Calculated properties

[HSE06] trigonal CdZn5O6 in P3m1, no. 156, point defect Ag_Zn (site 2 of 5), 1/20 substitution (remark: doubtful): net spin magnetic moment per cell = 1 Bohr magnetons
[PBE+D3(BJ)] monoclinic HfZr2S6 in C2/m, no. 12, two-dimensional structure, 1 layer thick: calculated band-gap energy = 1.11 eV
[PBE] tetragonal WPt3 in I4/mmm, no. 139: DOS near EF (about ±0.4 eV) = 0.690 states/eV per atom
[rev-vdW-DF2] tetragonal anhydrous lithium hydroxide in P4/nmm, no. 129: calculated widest DOS gap near the Fermi level EF = 4.138 eV, calculated energy of the lowest unoccupied state relative to the highest occupied state = 4.138 eV
[PBEsol] Na2Zn3Te4 in P-43m (remark: doubtful): ε∞ (isotropic average) = 8.017
[PBEsol] CuPt-type GaAs0.5Sb0.5 (11-20) surface, 6.3 Å thick film: vacuum work function = 4.79 eV
[PBE+D3(BJ)] rhombohedral ZnZrI6 in R3, no. 146, point defect I_i^{×}, 32 atoms/cell: largest displacement of a host atom = 1.293 angstrom
[PBE] orthorhombic HfZrTiCN2 in Amm2, no. 38: mean atomic volume = 11.5 Å^3/atom
[PBEsol] B20 iron monosilicide (001) surface, 11.2 Å thick film (remark: doubtful: it includes the strain energy of another functional's geometry): surface formation energy = 2.70 J m⁻²
[PBEsol] cubic ZrCoBi in F-43m, no. 216: E_f = -0.50 eV atom⁻¹
[PBE+D3] rhombohedral ordered Ga0.5In0.5LuO3 in R3, no. 146: E_f = -2.61 eV atom⁻¹
[PBE] orthorhombic Cs2Ni3Se4 in Fmmm, no. 69: E_f = -0.66 eV atom⁻¹
[PBE+D3(BJ)] trigonal ordered CdSe0.5Te0.5 in P3m1, no. 156, point defect Bi_Te, 1/9 substitution (remark: doubtful): net spin magnetic moment per cell = 0.000 Bohr magnetons, largest local magnetic moment (spin contribution) = 0.000 Bohr magnetons
[r2SCAN] cubic TaSi3Ge4 in P-43m, no. 215 (remark: doubtful): DOS near EF (about ±0.4 eV) = 0.364 states/eV per atom
[MACE-MPA-0 (machine-learned potential)] rhombohedral FeCoSi4 (11-20) surface in R-3m, no. 166, 7.5 Å thick film: surface formation energy = 1.54 J m⁻²
[PBEsol] orthorhombic ordered Ta0.25Nb0.75As0.25P0.75 in Pmm2, no. 25, point defect V_Nb^{×} (next to 6 P), 32 atoms/cell: DOS near EF (about ±0.4 eV) = 0.416 states/eV per atom